- intermetallic NiRhIr [I4mm]: r2SCAN ωp 7.56 eV, rms band velocity at the Fermi level 4.88 ×10⁵ m/s, interconnect figure of merit ρλ 4.42 ×10⁻¹⁶ Ω m², minimum unscreened plasma frequency 7.41 eV, maximum plasma frequency 7.63 eV, product of bulk resistivity and mean free path (ρ0λ) along the optimal axis 4.27 ×10⁻¹⁶ Ω m²
- intermetallic Sr3Mg11 [Immm]: r2SCAN ωp 3.77 eV, rms band velocity at the Fermi level 5.46 ×10⁵ m/s, interconnect figure of merit ρλ 20.2 ×10⁻¹⁶ Ω m², minimum unscreened plasma frequency 3.50 eV, maximum plasma frequency 4.25 eV, product of bulk resistivity and mean free path (ρ0λ) along the optimal axis 16.4 ×10⁻¹⁶ Ω m²
- titanium indium aluminum carbide (Ti4InAlC2) [P-6m2]: r2SCAN ωp 3.73 eV, rms band velocity at the Fermi level 5.16 ×10⁵ m/s, interconnect figure of merit ρλ 18.5 ×10⁻¹⁶ Ω m², minimum unscreened plasma frequency 1.79 eV, maximum plasma frequency 4.39 eV, product of bulk resistivity and mean free path (ρ0λ) along the optimal axis 13.4 ×10⁻¹⁶ Ω m²
- Ca2ZnGa2 [C2/m]: r2SCAN ωp 3.65 eV, rms band velocity at the Fermi level 4.31 ×10⁵ m/s, interconnect figure of merit ρλ 17.3 ×10⁻¹⁶ Ω m², minimum unscreened plasma frequency 3.04 eV, maximum plasma frequency 4.29 eV, product of bulk resistivity and mean free path (ρ0λ) along the optimal axis 12.9 ×10⁻¹⁶ Ω m²
- intermetallic YZr5Zn6 [Immm]: r2SCAN ωp 2.64 eV, rms band velocity at the Fermi level 3.05 ×10⁵ m/s, interconnect figure of merit ρλ 22.8 ×10⁻¹⁶ Ω m², minimum unscreened plasma frequency 2.46 eV, maximum plasma frequency 2.82 eV, product of bulk resistivity and mean free path (ρ0λ) along the optimal axis 20.8 ×10⁻¹⁶ Ω m²
- intermetallic Hf2ZrZn9 [R-3m]: r2SCAN ωp 3.95 eV, rms band velocity at the Fermi level 4.42 ×10⁵ m/s, interconnect figure of merit ρλ 15.3 ×10⁻¹⁶ Ω m², minimum unscreened plasma frequency 3.69 eV, maximum plasma frequency 4.08 eV, product of bulk resistivity and mean free path (ρ0λ) along the optimal axis 14.4 ×10⁻¹⁶ Ω m²
- intermetallic TaCo [Pnma]: r2SCAN ωp 1.82 eV, rms band velocity at the Fermi level 2.36 ×10⁵ m/s, interconnect figure of merit ρλ 39.1 ×10⁻¹⁶ Ω m², minimum unscreened plasma frequency 1.45 eV, maximum plasma frequency 2.06 eV, product of bulk resistivity and mean free path (ρ0λ) along the optimal axis 34.9 ×10⁻¹⁶ Ω m²
- Zr2V3W [R-3m]: r2SCAN ωp 3.61 eV, rms band velocity at the Fermi level 2.51 ×10⁵ m/s, interconnect figure of merit ρλ 10.1 ×10⁻¹⁶ Ω m², minimum unscreened plasma frequency 3.54 eV, maximum plasma frequency 3.76 eV, product of bulk resistivity and mean free path (ρ0λ) along the optimal axis 8.95 ×10⁻¹⁶ Ω m²
- Ba2Zn3AlSn4 [P-4m2]: r2SCAN ωp 4.27 eV, rms band velocity at the Fermi level 9.07 ×10⁵ m/s, interconnect figure of merit ρλ 28.8 ×10⁻¹⁶ Ω m², minimum unscreened plasma frequency 0.83 eV, maximum plasma frequency 5.19 eV, product of bulk resistivity and mean free path (ρ0λ) along the optimal axis 19.6 ×10⁻¹⁶ Ω m²
- intermetallic ZrAu2Zn8 [Immm]: r2SCAN ωp 4.02 eV, rms band velocity at the Fermi level 6.11 ×10⁵ m/s, interconnect figure of merit ρλ 20.8 ×10⁻¹⁶ Ω m², minimum unscreened plasma frequency 2.99 eV, maximum plasma frequency 5.31 eV, product of bulk resistivity and mean free path (ρ0λ) along the optimal axis 12.6 ×10⁻¹⁶ Ω m²
- scandium hafnium niobium silicide (ScHf4NbSi4) [P4/m]: r2SCAN ωp 3.10 eV, rms band velocity at the Fermi level 3.24 ×10⁵ m/s, interconnect figure of merit ρλ 18.3 ×10⁻¹⁶ Ω m², minimum unscreened plasma frequency 3.08 eV, maximum plasma frequency 3.12 eV, product of bulk resistivity and mean free path (ρ0λ) along the optimal axis 17.8 ×10⁻¹⁶ Ω m²
- intermetallic YHf2Rh2 [I4/mmm]: r2SCAN ωp 3.21 eV, rms band velocity at the Fermi level 2.97 ×10⁵ m/s, interconnect figure of merit ρλ 16.3 ×10⁻¹⁶ Ω m², minimum unscreened plasma frequency 3.10 eV, maximum plasma frequency 3.41 eV, product of bulk resistivity and mean free path (ρ0λ) along the optimal axis 15.2 ×10⁻¹⁶ Ω m²